First-principles data

Calculations on Sr3Sc2O6 [I4/mmm] with r²SCAN+rVV10 yield a mean electron mass of 1.30 m_e.
Calculations on Li2BaNb2O7 [I4/mmm] with WC yield a mean electron mass of 0.40 m_e.
Calculations on Pb2MgSbAs [Cmc21] with r2SCAN (remark: doubtful) yield a mean electron mass of 0.19 m_e.
Calculations on TiSiC2 [P63mc] (+0.75% [11-20] uniaxial strain) with LDA yield a mean electron mass of 0.66 m_e.
Calculations on C12H10Cl2ZnN2O4 [P-1] (+3% [100] uniaxial strain) with r²SCAN+D3(BJ) yield a mean electron mass of 2.93 m_e.
With TASK, we obtain for Cs2PtAs2 [Cmcm] a mean electron mass of 0.97 m_e.
Calculations on an ultrathin sheet of SnS2 (both in-plane lattice constants changed by +1.2%) with GLLB-SC yield a mean electron mass of 0.41 m_e.
With LDA, we obtain for AlB4N5 [I-4] a mean electron mass of 0.41 m_e.